Calculated properties

trigonal AlHSnSr (No. 156) by perturbation theory for phonon-assisted absorption (PBEsol, moved to HSE06's band edges) → phonon-assisted absorption coefficient just above the gap 215.5 per cm, phonon-assisted absorption coefficient 0.2 eV above the gap at 10 K 82.4 per cm